First-principles data

According to r2SCAN+rVV10, Ba2ZnAs2 (Cmc21) has a rms displacement at 298 K (Ba, a) of 0.102 Å, a rms displacement at 298 K (Ba, b) of 0.117 Å, a rms displacement at 298 K (Ba, c) of 0.124 Å, a rms displacement at 298 K (Zn, a) of 0.102 Å, a rms displacement at 298 K (Zn, b) of 0.133 Å and a rms displacement at 298 K (Zn, c) of 0.124 Å.
According to r2SCAN+rVV10, ZnSb2F12 (P-1) has a rms displacement at 298 K (F, a) of 0.129 Å, a rms displacement at 298 K (F, b) of 0.128 Å and a rms displacement at 298 K (F, c) of 0.133 Å.
According to r²SCAN, BaCu2V2O8 (I-42d) has a rms displacement at 298 K (Ba, c) of 0.100 Å, a rms displacement at 298 K (Ba, perpendicular to c) of 0.097 Å, a rms displacement at 298 K (Cu, c) of 0.070 Å, a rms displacement at 298 K (Cu, perpendicular to c) of 0.092 Å, a rms displacement at 298 K (V, c) of 0.074 Å and a rms displacement at 298 K (V, perpendicular to c) of 0.076 Å.
At the r2SCAN+rVV10 level, LaCuSb2 (P4/nmm) shows a rms displacement at 298 K (La, c) of 0.092 Å, a rms displacement at 298 K (La, perpendicular to c) of 0.081 Å, a rms displacement at 298 K (Cu, c) of 0.109 Å, a rms displacement at 298 K (Cu, perpendicular to c) of 0.155 Å, a rms displacement at 298 K (Sb, c) of 0.118 Å and a rms displacement at 298 K (Sb, perpendicular to c) of 0.090 Å.
At the r²SCAN level, ScAlIrO6 (P-31c) shows a rms displacement at 298 K (O, c) of 0.073 Å and a rms displacement at 298 K (O, perpendicular to c) of 0.068 Å.
According to r²SCAN, SbO2F (C2/c) has a rms displacement at 298 K (F, a) of 0.086 Å, a rms displacement at 298 K (F, b) of 0.092 Å and a rms displacement at 298 K (F, c) of 0.106 Å.
At the r²SCAN level, LiSr2Fe2N3 (C2/c) shows a rms displacement at 298 K (Fe, a) of 0.076 Å, a rms displacement at 298 K (Fe, b) of 0.072 Å, a rms displacement at 298 K (Fe, c) of 0.080 Å, a rms displacement at 298 K (N, a) of 0.094 Å, a rms displacement at 298 K (N, b) of 0.078 Å and a rms displacement at 298 K (N, c) of 0.095 Å.
At the r²SCAN level, Mg2InPN4 (Pmn2_1) shows a rms displacement at 298 K (Mg, a) of 0.069 Å, a rms displacement at 298 K (Mg, b) of 0.067 Å, a rms displacement at 298 K (Mg, c) of 0.073 Å, a rms displacement at 298 K (In, a) of 0.065 Å, a rms displacement at 298 K (In, b) of 0.066 Å and a rms displacement at 298 K (In, c) of 0.067 Å.
At the r²SCAN level, Mg3MnS4 (P2/c) shows a rms displacement at 298 K (Mg, a) of 0.095 Å, a rms displacement at 298 K (Mg, b) of 0.095 Å, a rms displacement at 298 K (Mg, c) of 0.095 Å, a rms displacement at 298 K (Mn, a) of 0.100 Å, a rms displacement at 298 K (Mn, b) of 0.100 Å and a rms displacement at 298 K (Mn, c) of 0.103 Å.
According to r2SCAN+U, SrCo(SeO4)2 (R-3) has a rms displacement at 298 K (O, c) of 0.117 Å and a rms displacement at 298 K (O, perpendicular to c) of 0.106 Å.
According to r²SCAN, Ca3(BH4)3(BO3) (Cmc21) has a rms displacement at 298 K (Ca, a) of 0.109 Å, a rms displacement at 298 K (Ca, b) of 0.119 Å, a rms displacement at 298 K (Ca, c) of 0.105 Å, a rms displacement at 298 K (H, a) of 0.196 Å, a rms displacement at 298 K (H, b) of 0.201 Å and a rms displacement at 298 K (H, c) of 0.199 Å.
According to r²SCAN, beta-SrCN2 (R-3m) has a rms displacement at 298 K (Sr, c) of 0.124 Å, a rms displacement at 298 K (Sr, perpendicular to c) of 0.103 Å, a rms displacement at 298 K (C, c) of 0.106 Å, a rms displacement at 298 K (C, perpendicular to c) of 0.106 Å, a rms displacement at 298 K (N, c) of 0.106 Å and a rms displacement at 298 K (N, perpendicular to c) of 0.132 Å.
According to r²SCAN, Zn2GeSiN4 (P2_1) has a rms displacement at 298 K (Si, a) of 0.052 Å, a rms displacement at 298 K (Si, b) of 0.052 Å, a rms displacement at 298 K (Si, c) of 0.053 Å, a rms displacement at 298 K (N, a) of 0.062 Å, a rms displacement at 298 K (N, b) of 0.061 Å and a rms displacement at 298 K (N, c) of 0.061 Å.
At the r²SCAN level, BeCdSn2P4 (I-4) shows a rms displacement at 298 K (P, c) of 0.087 Å and a rms displacement at 298 K (P, perpendicular to c) of 0.089 Å.
According to r²SCAN, LaYO3 (P2_1/m) has a rms displacement at 298 K (O, a) of 0.096 Å, a rms displacement at 298 K (O, b) of 0.088 Å and a rms displacement at 298 K (O, c) of 0.090 Å.
According to r2SCAN+U, NdTiO3 (Pnma) has a rms displacement at 298 K (Nd, a) of 0.070 Å, a rms displacement at 298 K (Nd, b) of 0.071 Å, a rms displacement at 298 K (Nd, c) of 0.072 Å, a rms displacement at 298 K (Ti, a) of 0.062 Å, a rms displacement at 298 K (Ti, b) of 0.060 Å and a rms displacement at 298 K (Ti, c) of 0.061 Å.
At the r²SCAN level, Cu2MgO4 (I4_1/amd) shows a rms displacement at 298 K (Cu, c) of 0.095 Å, a rms displacement at 298 K (Cu, perpendicular to c) of 0.073 Å, a rms displacement at 298 K (Mg, c) of 0.092 Å, a rms displacement at 298 K (Mg, perpendicular to c) of 0.089 Å, a rms displacement at 298 K (O, c) of 0.115 Å and a rms displacement at 298 K (O, perpendicular to c) of 0.082 Å.
According to r²SCAN, Gd3CuSnS7 (P6_3) has a rms displacement at 298 K (Gd, c) of 0.106 Å, a rms displacement at 298 K (Gd, perpendicular to c) of 0.095 Å, a rms displacement at 298 K (Cu, c) of 0.170 Å, a rms displacement at 298 K (Cu, perpendicular to c) of 0.096 Å, a rms displacement at 298 K (Sn, c) of 0.079 Å and a rms displacement at 298 K (Sn, perpendicular to c) of 0.099 Å.
At the r2SCAN+U level, FeAl2O4 (I4_1/amd) shows a rms displacement at 298 K (Fe, c) of 0.062 Å, a rms displacement at 298 K (Fe, perpendicular to c) of 0.079 Å, a rms displacement at 298 K (Al, c) of 0.061 Å, a rms displacement at 298 K (Al, perpendicular to c) of 0.061 Å, a rms displacement at 298 K (O, c) of 0.065 Å and a rms displacement at 298 K (O, perpendicular to c) of 0.066 Å.
At the r²SCAN level, barite-type KClO4 shows a rms displacement at 298 K (O, a) of 0.187 Å, a rms displacement at 298 K (O, b) of 0.195 Å and a rms displacement at 298 K (O, c) of 0.181 Å.
According to r²SCAN, VPd2 (Immm) has a rms displacement at 298 K (V, a) of 0.077 Å, a rms displacement at 298 K (V, b) of 0.067 Å, a rms displacement at 298 K (V, c) of 0.073 Å, a rms displacement at 298 K (Pd, a) of 0.068 Å, a rms displacement at 298 K (Pd, b) of 0.070 Å and a rms displacement at 298 K (Pd, c) of 0.067 Å.
At the r²SCAN level, Mn3As (Cmcm) shows a rms displacement at 298 K (Mn, a) of 0.101 Å, a rms displacement at 298 K (Mn, b) of 0.084 Å, a rms displacement at 298 K (Mn, c) of 0.097 Å, a rms displacement at 298 K (As, a) of 0.087 Å, a rms displacement at 298 K (As, b) of 0.073 Å and a rms displacement at 298 K (As, c) of 0.084 Å.
According to r²SCAN, Li2TaO3 (Fddd) has a rms displacement at 298 K (Li, a) of 0.136 Å, a rms displacement at 298 K (Li, b) of 0.174 Å, a rms displacement at 298 K (Li, c) of 0.119 Å, a rms displacement at 298 K (Ta, a) of 0.058 Å, a rms displacement at 298 K (Ta, b) of 0.062 Å and a rms displacement at 298 K (Ta, c) of 0.055 Å.
According to r²SCAN, Hf5ZnSb3 (P6_3/mcm) has a rms displacement at 298 K (Hf, c) of 0.068 Å, a rms displacement at 298 K (Hf, perpendicular to c) of 0.071 Å, a rms displacement at 298 K (Zn, c) of 0.083 Å, a rms displacement at 298 K (Zn, perpendicular to c) of 0.072 Å, a rms displacement at 298 K (Sb, c) of 0.073 Å and a rms displacement at 298 K (Sb, perpendicular to c) of 0.068 Å.